Computed values

Formula & Space group & Theory & Remark & Average electron effective mass [m0] \\
\hline
orthorhombic indium gallium aluminum nitride InGa$_{3}$Al$_{2}$N$_{6}$ & C222 & DFT (r2SCAN) & - & 0.21 \\
cubic lead aluminum niobium oxide Pb$_{2}$AlNbO$_{6}$ & Fm$\bar{3}$m & rSCAN & doubtful & 0.66 \\